Q: What does AM05 give for Hf₃Ti₆CN₂ [C2/m]?
A: The density of states within about 0.4 eV of the Fermi level is 0.658 states/eV per atom.